| formula | space group | case | theory | result |
|---|---|---|---|---|
| rhombohedral CoPt2Cu | R-3m, rhombohedral | (10-10) surface, 7.8 Å film | PBEsol | work function Φ 5.18 eV |
| ZrSnS4 | - | atomically thin sheet | HSE12s | ionization potential 7.41 eV |
| trigonal Zr6RuBi2 | P31m, trigonal | neutral missing Bi atom, 27-atom cell | vdW-DF2 | DOS within ~0.4 eV of EF 1.069 states/eV per atom |
| 1T-SiTe2 | P-3m1, trigonal | - | PBEsol | DOS within ~0.4 eV of EF 0.468 states/eV per atom |